| Crystal | Space group | System | Functional | Remark | Result |
|---|---|---|---|---|---|
| LiAlCo$_{4}$Se$_{8}$ | F$\bar{4}$3m | neutral point defect V$_{\mathrm{Se}}$ (next to 1 Al and 3 Co), 28-atom cell, from the pure elements | revPBE | doubtful: it includes the strain energy of another functional's geometry | defect formation enthalpy ΔH$_{f}$ 2.36 eV |
| BiSbTe$_{3}$ | R3m | 2D form, 2 layers | PBE+D3 | doubtful | ionization potential (IP) 4.92 eV |
| Cu$_{2}$HgSnS$_{4}$ | I$\bar{4}$2m | neutral point defect V$_{\mathrm{Sn}}$, 32-atom cell, from the pure elements | PBE+D3(BJ) | doubtful: it includes the strain energy of another functional's geometry | defect formation enthalpy ΔH$_{f}$ 3.51 eV |
| RuPtNi4Si6 | I-42m | - | DFT-LDA | - | crystal density 7.372 g/cc; ⟨d$_{NN}$⟩ 2.306 angstrom; a 5.298 angstrom; unit cell dimension c 11.23 angstrom; average distance from Pt to its 10 nearest neighbors 2.603 angstrom; average distance from Ru to its 10 nearest neighbors 2.589 angstrom |
| MgZnO$_{2}$ | Cmmm | - | DFT (PBE) | - | crystal density 3.938 g/cc; ⟨d$_{NN}$⟩ 1.970 angstrom; a 7.881 angstrom; length of lattice vector b 7.887 angstrom; unit cell dimension c 3.302 angstrom; average distance from Zn to its 4 nearest neighbors 2.010 angstrom |
| TaNb$_{2}$CN$_{2}$(010) slab | Immm | 8.8 Å film | DFT (PBE) | - | work function φ 3.36 eV |
| SnGe2Si5 | Cm | - | DFT (PBEsol) | - | cell volume per atom 22.2 Å³ per atom |
| CdZn$_{4}$Te$_{5}$ | I$\bar{4}$m2 | - | DFT (PBE) | - | a 4.428 angstrom; unit cell dimension c 31.37 angstrom; crystal density 5.463 g/cc; ⟨d$_{NN}$⟩ 2.698 angstrom; separation of the closest pair of atoms 2.679 angstrom |
| CoB (cobalt monoboride) | Pnma | (100) face, 10.2 Å film | DFT-LDA | - | Fermi-level density of states 0.427 states/eV per atom |
| ScGaN$_{2}$ | R$\bar{3}$m | - | optB88-vdW | - | calculated minimum vertical band gap 2.868 eV |
| Sc$_{2}$In$_{3}$AlN$_{6}$(010) slab | C2/m | 14.4 Å film | DFT (PBEsol) | - | CBM depth below vacuum 3.49 eV |
| ZrSnS$_{4}$ | P2/m | 2D form, 3 layers | r²SCAN+D3(BJ) | - | cleavage energy 0.32 J/m2 |
| Al5P4As | R3m | neutral P vacancy (site 1 of 4), 30-atom cell, from the pure elements | PET-OMat-S+D3(BJ) (machine-learned potential) | - | defect formation enthalpy ΔH$_{f}$ 4.04 eV |
| Ge$_{4}$H | - | 2D form | DFT (PBE) | - | work function φ 4.31 eV |
| Zr2Nb3SiCN3 | Cm | - | DFT (PBEsol) | doubtful: the cell and its end members may not have kept one structure | mixing energy relative to Zr$_{2}$Nb$_{3}$C$_{2}$N$_{3}$ and Zr$_{2}$Nb$_{3}$Si$_{2}$N$_{3}$ in the Cm structure 157.0 meV per atom |
| CoNiGeSi | Pmc2$_{1}$ | - | DFT-LDA | - | density of states within about 0.2 eV of the Fermi energy 0.334 states/eV per atom |